When YNiTl2 (space group Cmcm) is calculated with DFT-r2SCAN, the ρ_calc is 10.75 g/cm3, the cohesive energy (E_coh) is 3.47 eV per atom and the DOS at the Fermi level is 0.43 per eV per atom.